{"compound": "formation of GaF(OH)(OOH)(H2O) and Ga(OH)2(NH2)(H2O) from H2O2 and Ga(OH)2(NHGaF(OH)(H2O))(H2O) in aqueous solution", "system": "undissociated molecules at 1 mol/L in pure water, no explicit solvent", "method": "ωB97M-V/SMD//B3LYP-D4", "remark": "checked against only a few measurements", "free-energy change ΔG from reactants to products at 25 °C [kJ mol⁻¹]": 9.2, "electronic energy difference ΔE_el (products minus reactants) [kJ mol⁻¹]": 21.1}
{"compound": "the aqueous reaction Si(OH)(CH3)2(OSiH3) + H2O2 → Si(OH)(CH3)2(OOH) + SiH3(OH)", "system": "undissociated molecules at 1 mol/L in pure water, no explicit solvent", "method": "DLPNO-CCSD(T)/CBS//B3LYP-D4 plus ωB97M-V/SMD solvation", "remark": "checked against only a few measurements", "free-energy change ΔG from reactants to products at 25 °C [kJ mol⁻¹]": 23.7}
{"compound": "the aqueous reaction H2O2 + SiH2(OH)(GeH3) → H2O + SiH(OH)2(GeH3)", "system": "undissociated molecules at 1 mol/L in pure water, no explicit solvent", "method": "r2SCAN-D4/SMD//B3LYP-D4", "remark": "checked against only a few measurements", "free-energy change ΔG from reactants to products at 25 °C [kJ mol⁻¹]": -434.2}
{"compound": "reaction of H3PO4 with Si(OH)3(OGeF3) in water to give P(O)(OH)2(OGeF3) and Si(OH)4", "system": "undissociated molecules at 1 mol/L in pure water, no explicit solvent", "method": "ωB97M-V/C-PCM//B3LYP-D4", "remark": "checked against only a few measurements", "free-energy change ΔG from reactants to products at 25 °C [kJ mol⁻¹]": 21.7}
{"compound": "reaction between H3PO4 and Y(OH)2(OHf(OH)3)(H2O) forming P(O)(OH)2(OHf(OH)3) and Y(OH)3(H2O) in aqueous solution", "system": "undissociated molecules at 1 mol/L in pure water, no explicit solvent", "method": "DLPNO-CCSD(T)/CBS//B3LYP-D4 plus ωB97M-V/SMD solvation", "remark": "checked against only a few measurements", "free-energy change ΔG from reactants to products at 25 °C [kJ mol⁻¹]": -8.5}